Computed values

r2SCAN+rVV10 run on AsBi2SY4 in P2/m, #10 finished: mean Bader charge (Y) = 1.74 e, mean Bader charge (Bi) = -1.69 e, mean Bader charge (As) = -1.95 e, mean Bader charge (S) = -1.61 e
r2SCAN run on Cu2Ge2As3P in C2 finished: mean Bader charge (Cu) = 0.24 e, mean Bader charge (Ge) = 0.51 e, mean Bader charge (As) = -0.33 e, mean Bader charge (P) = -0.52 e
r2SCAN+rVV10 run on CsZnIn2Cl5 in I4/mcm finished: mean Bader charge (Cs) = 0.86 e, mean Bader charge (Zn) = 1.15 e, mean Bader charge (In) = 0.81 e, mean Bader charge (Cl) = -0.73 e
r2SCAN run on Ni in R-3m finished: mean Bader charge (Ni) = 0.00 e
r2SCAN run on CuSbTe in P213, #198 finished: mean Bader charge (Cu) = 0.08 e, mean Bader charge (Sb) = 0.24 e, mean Bader charge (Te) = -0.32 e
r2SCAN run on CaLa4Y2 in R-3m, #166 finished: mean Bader charge (La) = -0.19 e, mean Bader charge (Y) = 0.16 e
r2SCAN+rVV10 run on Ag5Ba2Se6Y in C2/m, #12 finished: mean Bader charge (Ag) = 0.25 e, mean Bader charge (Ba) = 1.45 e, mean Bader charge (Y) = 1.97 e, mean Bader charge (Se) = -1.02 e
r2SCAN run on AlGeHSr in P3m1, #156 finished: mean Bader charge (Sr) = 1.43 e, mean Bader charge (Al) = 1.82 e, mean Bader charge (Ge) = -2.39 e, mean Bader charge (H) = -0.86 e
r2SCAN run on Bi2NbTi8 in C2/m, #12 finished: mean Bader charge (Ti) = 0.44 e, mean Bader charge (Nb) = -0.72 e, mean Bader charge (Bi) = -1.39 e
r2SCAN run on Li2Cr2O7·2H2O in Cc, #9 finished: mean Bader charge (Li) = 0.91 e, mean Bader charge (Cr) = 2.19 e, mean Bader charge (O) = -0.97 e, mean Bader charge (H) = 0.63 e
r2SCAN run on FeV11 in Immm, #71 finished: mean Bader charge (V) = 0.11 e, mean Bader charge (Fe) = -1.21 e
r2SCAN+rVV10 run on In4SnTe5 in I4/mmm, #139 finished: mean Bader charge (In) = 0.67 e, mean Bader charge (Sn) = 0.67 e, mean Bader charge (Te) = -0.67 e
r2SCAN run on AgIn2Zn in Amm2, #38 finished: mean Bader charge (Ag) = -0.48 e, mean Bader charge (Zn) = -0.08 e, mean Bader charge (In) = 0.28 e
r2SCAN run on CMnSc in C2/m, #12 finished: mean Bader charge (Sc) = 1.54 e, mean Bader charge (Mn) = 0.22 e, mean Bader charge (C) = -1.75 e
r2SCAN run on Pd2AuZn6 in P-62m finished: mean Bader charge (Pd) = -0.64 e, mean Bader charge (Au) = -0.80 e, mean Bader charge (Zn) = 0.35 e
r2SCAN run on Ca3Ag2Zn4 in C2/m finished: mean Bader charge (Ca) = 1.39 e, mean Bader charge (Ag) = -0.99 e, mean Bader charge (Zn) = -0.55 e
r2SCAN run on Cu2Sb2Sr in I4/mmm, #139 finished: mean Bader charge (Sr) = 1.43 e, mean Bader charge (Cu) = -0.05 e, mean Bader charge (Sb) = -0.67 e
r2SCAN+U run on SrIn2UBr8 in P-1 finished: mean Bader charge (Sr) = 1.61 e, mean Bader charge (In) = 0.76 e, mean Bader charge (U) = 2.24 e, mean Bader charge (Br) = -0.67 e
r2SCAN run on Al2ScSi in I4/mmm, #139 finished: mean Bader charge (Sc) = 1.35 e, mean Bader charge (Al) = -0.01 e, mean Bader charge (Si) = -1.33 e
r2SCAN+rVV10 run on BiIn2Zn in R3m, #160 finished: mean Bader charge (Zn) = -0.15 e, mean Bader charge (In) = 0.22 e, mean Bader charge (Bi) = -0.29 e
r2SCAN run on LaS3Ti in Pnma, #62 finished: mean Bader charge (La) = 1.90 e, mean Bader charge (Ti) = 1.72 e, mean Bader charge (S) = -1.21 e
r2SCAN+rVV10 run on TlPbYBr6 in P-31c finished: mean Bader charge (Tl) = 0.73 e, mean Bader charge (Pb) = 1.22 e, mean Bader charge (Y) = 2.09 e, mean Bader charge (Br) = -0.67 e
r2SCAN+rVV10 run on MnFeTe4 in C2/m finished: mean Bader charge (Mn) = 0.84 e, mean Bader charge (Fe) = 0.56 e, mean Bader charge (Te) = -0.35 e
r2SCAN+rVV10 run on C19H16ClNO3 in P21, #4 finished: mean Bader charge (C) = 0.06 e, mean Bader charge (H) = 0.06 e, mean Bader charge (O) = -0.73 e, mean Bader charge (N) = 0.34 e, mean Bader charge (Cl) = -0.26 e